DFT results

HfZrO₄ (HZO) (space group Pc, monoclinic), uniaxially strained by +2.4% along [010]; PBE (remark: doubtful); CBM effective mass 2.21 mₑ
TaNb₂VO₁₀ (space group Pm, monoclinic), at 6 GPa; PBE+U; CBM effective mass 1.09 mₑ
WS₂ (tungsten disulphide) (space group P6₃/mmc, hexagonal); PBE+D3(BJ); CBM effective mass 0.50 mₑ
KTlAl₂F₈ (space group Cmmm, orthorhombic), +2% (001) biaxial strain, out-of-plane dimension fixed; revPBE; CBM effective mass 0.80 mₑ
BaPbZr₂O₆ (space group I-42m, tetragonal); LDA (remark: doubtful); CBM effective mass 0.47 mₑ
Tl₆VNbO₈ (space group Amm2, orthorhombic); PBE; CBM effective mass 0.72 mₑ
anti-Ruddlesden–Popper Ba₄As₂O (space group I4/mmm, tetragonal); PBEsol+D3; CBM effective mass 0.20 mₑ
WMo₃S₈ (space group Imm2, orthorhombic); vdW-DF-C09 (remark: doubtful); CBM effective mass 0.57 mₑ
Sc₂Ge₂O₅ (space group P-3m1, trigonal); r²SCAN+rVV10; CBM effective mass 0.59 mₑ
ScGe2SbS5 (space group P3m1); vdW-DF; CBM effective mass 0.62 mₑ
GaAl₂PAs₂ (space group P3m1, trigonal), uniaxially strained by +1.5% along [0001], zero transverse strain; r2SCAN; CBM effective mass 0.34 mₑ
cubic aluminum antimonide; PBEsol; CBM effective mass 0.31 mₑ; vs experiment: electron mass 0.3 m_e (optical)